Simulation summary

Cs3NbO8 in I-42m | PBEsol (remark: doubtful: it includes the strain energy of another functional's geometry) | ΔEf -1.45 eV per atom
Mg2TiSiO6 in R3, +2% uniaxial strain along [0001] | PBE | mean transverse strain ε_trans -0.297 %
CrNbS4 in Cmmm, no. 65 | PET-OMat-S (machine-learned potential) | lowest zone-centre optic mode frequency (negative when imaginary) 35.04 cm⁻¹
Ag2CuTi in P4/mmm, no. 123, under 16 GPa | PET-OMat-S (machine-learned potential) | cell volume per atom 14.7 Å³ per atom